First-principles data

LuHfSbO6 (P-31c)
functional: r2SCANh
formation energy: -2.88 eV/atom

ZrGa4 (Cmmm, no. 65)
functional: PBE
formation energy: -0.32 eV/atom

Be3Al2Si5C8 (P3m1, no. 156), treated as non-magnetic
functional: r2SCAN
density: 3.04 g/cm³
cohesive energy: 5.94 eV/atom

Sm2SnS5 (Pbam, no. 55)
functional: r2SCAN
formation energy: -1.69 eV/atom

CsRbAu2Cl6 (I-4m2, no. 119)
functional: HSE06
calculated band gap: 0.84 eV

Ru8B7P (Amm2)
functional: r2SCAN
volume: 10.5 Å³/atom

PON (I2_12_12_1, no. 24)
functional: HSE06
calculated band gap: 6.74 eV

SrCaCuO3 (Imm2, no. 44)
functional: r2SCAN
net magnetic moment: 0.00 μB/atom

Ga3IrSe3 (R3m, no. 160)
functional: r2SCAN+rVV10
volume: 20.5 Å³/atom

Cs2InH3 (P6_3mc, no. 186)
functional: r2SCAN
volume: 28.9 Å³/atom

RbSb2O3I (R3m, no. 160)
functional: HSE06
calculated least direct gap: 4.26 eV

PbPtTe (Pca2_1, no. 29)
functional: r2SCAN+rVV10
formation energy: -0.41 eV/atom